DFT results

With DFT-PBEsol, we obtain for BiO6RbTi2 [P4mm] a volume per atom of 12.8 Å3/atom.
With r2SCAN+rVV10, we obtain for δ-Al3Pd2 [P-3m1] a volume per atom of 15.8 Å3/atom.
Calculations on KNaO3Pb2 [P1] with DFT-r2SCAN yield a volume per atom of 20.1 Å3/atom.
With r2SCAN+rVV10, we obtain for O2Sc2Se11Ta4 [C2/m] a volume per atom of 23.1 Å3/atom.
With phonons alone in PBEsol, at 300 K, we obtain for CaC2-type lanthanum dicarbide an electron mean free path at 300 K of 8.9 nm.
With phonons alone in r2SCAN, at 300 K, we obtain for BaGeHgRu [P4/nmm] a mean free path of conduction electrons at 300 K with the r2SCAN meta-GGA of 4.9 nm.
With DFT-r2SCAN, we obtain for TbB2C2 [P4/mbm] a volumetric mass density of 6.62 g/cc, an energy relative to competing phases of -53 meV/atom and an electronic density of states at the Fermi level N(E_F) of 0.18 per eV per atom.
Calculations on barium thorate [Pnma] with DFT-r2SCAN (remark: without LO-TO splitting) yield a highest phonon wavenumber at q = 0 (without LO–TO splitting) of 684 cm^-1.